First-principles data

We ran harmonic transition-state theory on optB88-vdW//rev-vdW-DF2 on the reaction Si2Cl6* → 2 SiCl3* on Si-terminated TaSi2(10-12) precovered with 15.7 F per nm² (1.53 nm² cell) (remark: the same calculation in rev-vdW-DF2 missed its lab check on clean surfaces' barriers; the surface itself rearranges; the layer rearranges into a lower form than its reference; the layer has a lower arrangement that the search missed; the barrier may be far too high, as the path may not begin at the reactant's lowest pose; counts from the reactant's rearranged layer; the top may be too high, as its layer is in a higher form than the reactant's; the search may have missed a lower arrangement of the layer; may include a further rebuilding of the surface; may be too fast, as any rise to the separated fragments isn't counted; further bonds break past the saddle) and found that its base-10 logarithm of the forward reaction rate constant in s⁻¹ at 200 °C is -30.6, its base-10 logarithm of the forward reaction rate constant in s⁻¹ at 300 °C is -23.0 and its base-10 logarithm of the forward reaction rate constant in s⁻¹ at 400 °C is -17.7.
We ran harmonic transition-state theory on rev-vdW-DF2 on cyclo[CH2CH2CH2CH2CH2](ads) → cyclo[CH2CH2CH2CH2CH](ads) + H(ads) on Al-terminated ZrAl3(110) (D0_23 structure) (remark: this method missed its lab check on barriers) and found that its base-10 logarithm of the forward reaction rate constant in s⁻¹ at 200 °C is -0.3, its base-10 logarithm of the forward reaction rate constant in s⁻¹ at 300 °C is 1.8, its base-10 logarithm of the forward reaction rate constant in s⁻¹ at 400 °C is 3.3, its log₁₀(k_−1/s⁻¹), reverse step, per site with θ = 1 for each reacting adsorbate, T = 300 °C is 3.3 and its log10 of the reaction probability per incident gas molecule at 300 °C is -10.5.
When the reaction Rh(acac)(cod)* → Rh(cyclo[CCH2CH2CHCHCH2CH2CH])(acac)* + H* on Rh(211) precovered with 4.5 Si per nm² (1.78 nm² cell, acac: acetylacetonate, cod: 1,5-cyclooctadiene) is calculated with harmonic transition-state theory on RPBE//rev-vdW-DF2 (remark: may be too fast, as any rise to the separated fragments isn't counted), the base-10 logarithm of the forward reaction rate constant in s⁻¹ at 200 °C is 3.0, the base-10 logarithm of the forward reaction rate constant in s⁻¹ at 300 °C is 4.8, the base-10 logarithm of the forward reaction rate constant in s⁻¹ at 400 °C is 6.1 and the log10 of the reaction probability per incident gas molecule at 300 °C is -13.8.
We ran harmonic transition-state theory on r2SCAN+rVV10//rev-vdW-DF2 on the reaction MoO2Br2* + SiCl3* → MoO2Br* + SiBrCl3* on Si-terminated Mo5Si3(110) (remark: the same calculation in rev-vdW-DF2 missed its lab check on barriers; only an estimate, as no saddle converged) and found that its 200 °C forward rate constant per site at unit coverages, log10(k/s⁻¹) is -1.8, its 300 °C forward rate constant per site at unit coverages, log10(k/s⁻¹) is 0.9, its 400 °C forward rate constant per site at unit coverages, log10(k/s⁻¹) is 2.8 and its log₁₀(k_−1/s⁻¹), reverse step, per site with θ = 1 for each reacting adsorbate, T = 300 °C is 8.9.
When the reaction Ta(CH3)2(NH)* → Ta(CH3)2* + NH* on N-terminated ε-TaN(10-11) is calculated with harmonic transition-state theory on r2SCAN+rVV10//rev-vdW-DF2 (remark: the same calculation in rev-vdW-DF2 missed its lab check on barriers; the saddle has no imaginary mode on a rigid slab), the base-10 logarithm of the forward reaction rate constant in s⁻¹ at 200 °C is 0.7, the base-10 logarithm of the forward reaction rate constant in s⁻¹ at 300 °C is 2.8, the base-10 logarithm of the forward reaction rate constant in s⁻¹ at 400 °C is 4.2 and the log₁₀(k_−1/s⁻¹), reverse step, per site with θ = 1 for each reacting adsorbate, T = 300 °C is 7.6.
We ran harmonic transition-state theory on RPBE//rev-vdW-DF2 on the dissociation of adsorbed CH3O into adsorbed HCHO and H on the Hf/N-terminated HfN(100) surface and found that its base-10 logarithm of the forward reaction rate constant in s⁻¹ at 200 °C is -2.6, its base-10 logarithm of the forward reaction rate constant in s⁻¹ at 300 °C is -0.1, its base-10 logarithm of the forward reaction rate constant in s⁻¹ at 400 °C is 1.7 and its log₁₀(k_−1/s⁻¹), reverse step, per site with θ = 1 for each reacting adsorbate, T = 300 °C is 3.5.
We ran harmonic transition-state theory on optB88-vdW//rev-vdW-DF2 on the reaction Ru(cyclo[CH2CHCHCHCHCH])(cymene)* → Ru(cymene)* + cyclo[CH2CHCHCHCHCH]* on Ru(10-11) (cymene: p-cymene) (remark: the same calculation in rev-vdW-DF2 missed its lab check on barriers; an adsorbate's ring lies on the surface, and has nearly left its metal; only an estimate, as no saddle converged) and found that its base-10 logarithm of the forward reaction rate constant in s⁻¹ at 200 °C is 12.1, its base-10 logarithm of the forward reaction rate constant in s⁻¹ at 300 °C is 12.3 and its base-10 logarithm of the forward reaction rate constant in s⁻¹ at 400 °C is 12.4.
We ran harmonic transition-state theory on RPBE//rev-vdW-DF2 on the reaction Ni(CH2CHCH2)(Cp)* + H* → Ni(CH2CHCH2)* + CpH* on Ni/Si-terminated NiSi(111) precovered with 2.6 H per nm² (1.16 nm² cell) (remark: the layer rearranges into a higher form than its reference, and a lower one may exist; DFT didn't follow the whole path; may be too fast, as any rise to the separated fragments isn't counted) and found that its 200 °C forward rate constant per site at unit coverages, log10(k/s⁻¹) is 3.9, its 300 °C forward rate constant per site at unit coverages, log10(k/s⁻¹) is 5.5 and its 400 °C forward rate constant per site at unit coverages, log10(k/s⁻¹) is 6.7.
When the elementary step Co(CO)4* → Co(CO)3* + CO* on CoSi(100) (Co/Si termination) precovered with 12.8 H per nm² (1.17 nm² cell) is calculated with harmonic transition-state theory on rev-vdW-DF2 (remark: this method missed its lab check on clean surfaces' barriers; the layer rearranges into a higher form than its reference, and a lower one may exist; it may split as it lands; may be too fast, as any rise to the separated fragments isn't counted; further bonds break past the saddle), the base-10 logarithm of the forward reaction rate constant in s⁻¹ at 200 °C is 10.7, the base-10 logarithm of the forward reaction rate constant in s⁻¹ at 300 °C is 11.2 and the base-10 logarithm of the forward reaction rate constant in s⁻¹ at 400 °C is 11.6.
When the loss of one H atom from adsorbed CCCH2CH2CHO to the Ir(100) surface, leaving CCCH2CH2CO* and H* is calculated with harmonic transition-state theory on rev-vdW-DF2 (remark: this method missed its lab check on barriers), the base-10 logarithm of the forward reaction rate constant in s⁻¹ at 200 °C is 13.0, the base-10 logarithm of the forward reaction rate constant in s⁻¹ at 300 °C is 13.1, the base-10 logarithm of the forward reaction rate constant in s⁻¹ at 400 °C is 13.1 and the log₁₀(k_−1/s⁻¹), reverse step, per site with θ = 1 for each reacting adsorbate, T = 300 °C is 5.6.
When MoBr4* + SiH3* → MoBr3* + SiH3Br* on Si-terminated h-MoSi2(10-11) is calculated with harmonic transition-state theory on RPBE//rev-vdW-DF2 (remark: the surface itself rearranges; the path's real top is probably higher; only an estimate, as no saddle converged; further bonds break past the saddle), the 200 °C forward rate constant per site at unit coverages, log10(k/s⁻¹) is 8.0, the 300 °C forward rate constant per site at unit coverages, log10(k/s⁻¹) is 8.8, the 400 °C forward rate constant per site at unit coverages, log10(k/s⁻¹) is 9.4 and the log₁₀(k_−1/s⁻¹), reverse step, per site with θ = 1 for each reacting adsorbate, T = 300 °C is 8.9.
When the reaction MoOCl4* → MoCl4* + O* on Si-terminated Mo3Si(110) precovered with 14.8 H per nm² (1.35 nm² cell) is calculated with harmonic transition-state theory on optB88-vdW//rev-vdW-DF2 (remark: the same calculation in rev-vdW-DF2 missed its lab check on clean surfaces' barriers; the layer rearranges into a higher form than its reference, and a lower one may exist; it may split as it lands; the saddle has no imaginary mode on a rigid slab; the saddle is mainly another motion than the bond's breaking; may be too fast, as any rise to the separated fragments isn't counted), the base-10 logarithm of the forward reaction rate constant in s⁻¹ at 200 °C is 5.2, the base-10 logarithm of the forward reaction rate constant in s⁻¹ at 300 °C is 6.4 and the base-10 logarithm of the forward reaction rate constant in s⁻¹ at 400 °C is 7.3.